Calculated properties

Calculations on the RhPb2(100) surface [I4/mcm] (sites: 1) with RPA, on RPBE's structures yield an O adsorption energy (RPA) of 0.62 eV, a RPA adsorption energy of OH of -0.02 eV and a RPA adsorption energy of O relative to that of OH of 0.65 eV.